DFT results

Cs2K3TlF6 in C2/m by r²SCAN → computed least direct gap 4.61 eV, computed band gap with spin-orbit coupling 4.31 eV
Cs₂O₂Cl in C2/m by HSE → computed least direct gap 2.68 eV
C₆H₇ClO₄S in P2₁2₁2₁ by HSE → computed least direct gap 5.52 eV, computed band gap with spin-orbit coupling 5.45 eV
Zn₂TeF₈ in C2/m by r²SCAN → computed least direct gap 3.50 eV, computed band gap with spin-orbit coupling 2.84 eV
Hf₂ON₂ in P1 by HSE → computed least direct gap 3.28 eV, computed band gap with spin-orbit coupling 3.26 eV, computed least direct gap with spin-orbit coupling 3.28 eV
WTaSr₂O₆ in Fm3̄m by HSE → computed least direct gap 1.19 eV
double perovskite RuHoBa₂O₆ by HSE (remark: 4f levels left out) → computed least direct gap 2.36 eV
Ti₃CaSr₂O₉ in P4/mmm by HSE → computed least direct gap 3.78 eV, computed band gap with spin-orbit coupling 3.33 eV
C8H11NO3S2 in P-1 by HSE → computed least direct gap 3.65 eV, computed band gap with spin-orbit coupling 3.61 eV
RbCr4O8 in I4/m by HSE → computed least direct gap 0.12 eV
lead(II) titanate in Imma by HSE → computed least direct gap 2.68 eV, computed band gap with spin-orbit coupling 2.64 eV, computed least direct gap with spin-orbit coupling 2.65 eV
V₃Fe₂CuO₁₂ in P1̄ by r²SCAN+U → computed least direct gap 0.76 eV
Ta₂CaSr₃O₉ in P2₁/c by HSE → computed least direct gap 5.38 eV, computed band gap with spin-orbit coupling 5.31 eV, computed least direct gap with spin-orbit coupling 5.31 eV
ThLi₂P₂ in P3̄m1 by HSE → computed least direct gap 1.97 eV, computed band gap with spin-orbit coupling 1.66 eV, computed least direct gap with spin-orbit coupling 1.87 eV
NaSCN·2H₂O in C2/c by HSE → computed least direct gap 5.37 eV, computed band gap with spin-orbit coupling 5.30 eV
NaKRbBr₃ in P2₁/m by HSE → computed least direct gap 5.11 eV, computed band gap with spin-orbit coupling 5.03 eV
SnRh₂K₂O₆ in C2/m by HSE → computed least direct gap 3.80 eV, computed band gap with spin-orbit coupling 3.70 eV, computed least direct gap with spin-orbit coupling 3.77 eV
U₃In₂Se₆ in C2/m by HSE → computed least direct gap 0.64 eV
SnGaRbF₆ in P3 by HSE → computed least direct gap 6.02 eV, computed band gap with spin-orbit coupling 5.79 eV, computed least direct gap with spin-orbit coupling 5.97 eV
IrAuS₂ in C2/c by HSE → computed least direct gap 1.58 eV, computed band gap with spin-orbit coupling 1.45 eV, computed least direct gap with spin-orbit coupling 1.56 eV
AlNa₃B₄O₉ in P2₁/m by HSE → computed least direct gap 6.77 eV, computed band gap with spin-orbit coupling 6.77 eV
C₁₂H₁₀CoKN₁₀ in C2/c by HSE → computed least direct gap 5.91 eV, computed band gap with spin-orbit coupling 5.86 eV
CoPbBr₄ in Cmcm by HSE → computed least direct gap 3.38 eV, computed band gap with spin-orbit coupling 3.13 eV
CrLuO₄ in I4₁22 by HSE → computed least direct gap 2.27 eV
VNa₂CsO₄ in I4̄2m by HSE → computed least direct gap 5.38 eV, computed band gap with spin-orbit coupling 5.14 eV
C₆H₁₄Cl₄N₂Pd in P1̄ by HSE → computed least direct gap 3.17 eV, computed band gap with spin-orbit coupling 3.12 eV
C₁₂H₁₀CuN₆S₂ in C2/c by r²SCAN+rVV10 → computed least direct gap 0.99 eV
Ba2Ni2US5 in C2/m by HSE → computed least direct gap 1.23 eV
CsAgMoBr6 in C2 by HSE → computed least direct gap 0.82 eV
C₉H₈ClN₉O₆ in P1̄ by HSE → computed least direct gap 2.54 eV, computed band gap with spin-orbit coupling 2.54 eV
AgRb₂CsS₂ in Pnnm by HSE → computed least direct gap 3.48 eV, computed band gap with spin-orbit coupling 3.29 eV
MoNb₂O₈ in P1 by r²SCAN → computed least direct gap 2.82 eV